Simulation summary

[r2SCAN meta-GGA] YbGa2 [P63/mmc]: shear modulus = 51 GPa, Young's modulus = 120 GPa
[r2SCAN+rVV10] CsRhTiO4 [Pmmn]: shear modulus = 30 GPa, Young's modulus = 81 GPa
[r2SCAN+U] ScCrO2 [R-3m]: shear modulus = 61 GPa, Young's modulus = 159 GPa
[r2SCAN+rVV10] Tl2Pb6Te7 [Fm-3m]: shear modulus = 14 GPa, Young's modulus = 36 GPa
[DFT (PBE)] YCu2 [Imma]: shear modulus = 21 GPa, Young's modulus = 59 GPa
[r2SCAN meta-GGA] GdPt2HgIn6 [I4/mmm]: shear modulus = 39 GPa, Young's modulus = 100 GPa
[r2SCAN+rVV10] Sn3(PO4)Br3 [R3]: shear modulus = 11 GPa, Young's modulus = 28 GPa
[DFT (PBE)] ordered Mg0.5Zn0.5Au [Fm-3m]: shear modulus = 23 GPa, Young's modulus = 64 GPa